Formula; Space group; Case; Method; Remark; Result; observed
BaRhZn2; R3m; -; HSE12s+SOC; -; calculated band gap 0.00 eV; -
arsenopyrite-type RuSbTe; -; -; r2SCAN meta-GGA; -; volume 22.4 Å³ per atom; -
VSb2 (vanadium diantimonide); I4/mcm; on the lattice of FeSb2; PBEsol+DMFT; -; "largest lasting moment of a d shell in the paramagnet 0.551 μB; largest instantaneous moment of a d shell 1.982 μB; mass enhancement of the quasiparticles 1.449"; -
GaAuTe2; P1; -; PET-MAD-S 1.6 (machine-learned potential); -; volume 30.2 Å³ per atom; -
Ca2RbBO3Br2; R32; -; DFT (PBEsol); -; electron effective mass 0.50 electron masses; -
AuKSe; Cmcm; -; HSE12s; -; calculated band gap 2.78 eV; -
AlGaBaTe4; P4/nbm; -; PET-OMat-S+D3(BJ) (machine-learned potential); -; formation energy -0.81 eV per atom; -
Zn3SeTe2; P3m1; -; DFT (PBEsol); -; "hole mass (harmonic mean over directions) 0.183 m_e; shear modulus (Hill average) 25.17 GPa; Young's modulus (Hill average) 65.36 GPa; elastic constant C11 92.80 GPa; elastic constant C12 36.65 GPa"; -
Pd3Pt4Si; I4/mmm; -; r2SCAN meta-GGA; -; volume 14.7 Å³ per atom; -
Ag8SF6; R-3; +1% biaxial strain in the (10-10) plane; r2SCAN+rVV10; -; calculated smallest direct gap 0.489 eV; -
ordered Mg1.5Cd0.5Cu; P4/mmm; -; HSE06 hybrid DFT; doubtful: it relaxed to a cell whose proportions differ from the given one's by over 8%; formation energy -0.11 eV per atom; -
Ga3Ni2Sr; P6/mmm; -; PET-OMat-S (machine-learned potential); -; "shear modulus (Hill average) 41.55 GPa; Young's modulus (Hill average) 106.5 GPa; elastic constant C11 120.9 GPa; elastic constant C12 43.93 GPa; elastic constant C13 66.61 GPa; elastic constant C33 151.5 GPa"; -
GaB2N2P; I-4m2; -0.5% biaxial strain in the (110) plane; DD-r2SCANH; -; calculated smallest direct gap 2.028 eV; -
Ba2SbBr; P4/mmm; -; AM05; -; bulk modulus 28 GPa; -
IrMnSrAs2; F222; -; PBEsol+DMFT; -; "largest lasting moment of a d shell in the paramagnet 2.402 μB; largest instantaneous moment of a d shell 2.893 μB"; -
Ga2B3As3Sb2; Imm2; at 16 GPa; PET-MAD-S 1.6 (machine-learned potential); without LO-TO splitting; highest zone-center phonon 701 cm⁻¹; -
Zn2SrO3; Immm; -4.5% biaxial strain in the (001) plane; r2SCAN meta-GGA; -; "energy relative to the unstrained cell 34.60 meV/atom; mean in-plane stress, positive in tension -10.10 GPa"; -
Hf3Zn2In; P4/mmm; +1% uniaxial strain along [001], other dimensions held; HSE06 hybrid DFT; -; calculated band gap 0.00 eV; -
ordered InP0.75Sb0.25; Amm2; -0.75% biaxial strain in the (100) plane; SOGGA; -; volume 27.0 Å³ per atom; -
Ga2S3 (gallium(III) sulfide); C2/m; -; HSE06+D3(BJ); -; calculated smallest direct gap 2.557 eV; Ga2S3 (Cc): band gap = 3.2 eV
ordered MgHf0.5Zr0.5N2; P2/m; -; MS-PBEl; -; hole mass (harmonic mean over directions) 0.465 m_e; -
ordered Mg0.5Zn0.5S0.25Te0.75; Cm; -; HSE06 hybrid DFT; -; calculated smallest direct gap 2.041 eV; -
FeMn4; I4/m; at 6 GPa; AM05; -; "density of states within about 0.2 eV of the Fermi level 1.430 states/eV per atom; spin polarisation near the Fermi level 38.25 %; largest spin moment on one atom 2.058 μB"; -
InHg2AgSeS3; Cm; -; HSE06 hybrid DFT; -; energy of mixing from AgHg2InS4 and AgHg2InSe4 in the I-42m structure 2.522 meV/atom; -